DFT results

K2SiAs2 [Ibam] by r²SCAN+rVV10 => G-modulus 12 GPa, E-modulus 31 GPa
BaY3F11 [P-1, triclinic] by DFT-r2SCAN => G-modulus 38 GPa, E-modulus 98 GPa
Y3GeS2 [P-3m1, trigonal] by DFT-r2SCAN => G-modulus 53 GPa, E-modulus 130 GPa
BiAsTe3 [P2_1/m, monoclinic] by r²SCAN+rVV10 => G-modulus 14 GPa, E-modulus 37 GPa
ScHf3 [Cmcm, orthorhombic] by DFT-r2SCAN => G-modulus 60 GPa, E-modulus 148 GPa
Sc3ZrN3 [C2/m, monoclinic] by DFT-r2SCAN => G-modulus 116 GPa, E-modulus 284 GPa
TiAl4C4 [P-3m1, trigonal] by DFT-r2SCAN => G-modulus 127 GPa, E-modulus 312 GPa
Y3MgIn2 [P-3m1, trigonal] by DFT-r2SCAN => G-modulus 34 GPa, E-modulus 85 GPa
Pb2MgUO6 [P2_1/c, monoclinic] by DFT-r2SCAN => G-modulus 42 GPa, E-modulus 109 GPa
Cu4Te5S [Pmmn, orthorhombic] by DFT-r2SCAN => G-modulus 14 GPa, E-modulus 40 GPa
CaTi2N3 [P-3m1, trigonal] by DFT-r2SCAN => G-modulus 166 GPa, E-modulus 398 GPa
AuInTe2 [I-42m, tetragonal] by r²SCAN+rVV10 => G-modulus 9 GPa, E-modulus 24 GPa
IrSi2 [Fm-3m, cubic] by DFT-r2SCAN => G-modulus 28 GPa, E-modulus 81 GPa
Sr2YOsO6 [P21/c] by DFT-r2SCAN => G-modulus 73 GPa, E-modulus 189 GPa
Zr2NiAs2 [P6_3/mmc, hexagonal] by r²SCAN+rVV10 => G-modulus 76 GPa, E-modulus 195 GPa
SrCa3O4 [R-3m, rhombohedral] by DFT-r2SCAN => G-modulus 74 GPa, E-modulus 182 GPa
YCr2AsO8 [Cm, monoclinic] by r²SCAN+U => G-modulus 25 GPa, E-modulus 67 GPa
tetraphosphorus triselenide [Pnma, orthorhombic] by r²SCAN+D4 => G-modulus 5 GPa, E-modulus 14 GPa
MgCoO2 [P4/mmm, tetragonal] by r²SCAN+U => G-modulus 107 GPa, E-modulus 267 GPa
Zr3TaC4 [Pm-3m, cubic] by DFT-r2SCAN => G-modulus 197 GPa, E-modulus 470 GPa
Ba2Sr2CaTi5O15 [Pm, monoclinic] by DFT-r2SCAN => G-modulus 66 GPa, E-modulus 169 GPa
Li4CaP2 [R-3m, rhombohedral] by DFT-r2SCAN => G-modulus 41 GPa, E-modulus 95 GPa
InAl7Sb8 [F-43m] by r²SCAN+rVV10 => G-modulus 31 GPa, E-modulus 78 GPa
Sc5Ga2Bi [I4/mcm, tetragonal] by DFT-r2SCAN => G-modulus 43 GPa, E-modulus 109 GPa
Ba2ZnO3 [C2/c, monoclinic] by DFT-r2SCAN => G-modulus 37 GPa, E-modulus 96 GPa
Sc4Cr2O9 [P-3c1, trigonal] by r²SCAN+U => G-modulus 93.2 GPa, E-modulus 242 GPa
Cd2SnGeP4 [I-4] by r²SCAN+rVV10 => G-modulus 34 GPa, E-modulus 89 GPa
CuMg7O8 [P4/mmm, tetragonal] by r²SCAN+U => G-modulus 107 GPa, E-modulus 265 GPa
RbAgHfSe3 [Cmcm] by DFT-r2SCAN => G-modulus 22 GPa, E-modulus 54 GPa
α-mercury sulfide by r²SCAN+rVV10 => G-modulus 15 GPa, E-modulus 37 GPa
CaCuMg30O32 [P4/mmm] by r²SCAN+U => G-modulus 124 GPa, E-modulus 298 GPa
MnCoGa [P-3m1, trigonal] by DFT-r2SCAN => G-modulus 65 GPa, E-modulus 167 GPa